1. wurtzite AlN (space group P63mc), Hf on Al's site next to Mg on Al's site, charge -1, spin 1/2, about Cs symmetry, nucleus: Al with 4 N at 1.89 to 1.93 Å, 2.98 Å from the atom with the most spin, mean of 2 alike: HSE06 hybrid DFT (remark: the isotropic part lacks core polarization) aluminum-27 A-tensor principal value closest to zero 4.14 MHz, ²⁷Al principal hyperfine constant A$_{ii}$ (middle in magnitude) 4.17 MHz, largest-magnitude principal component of A(²⁷Al) 28.1 MHz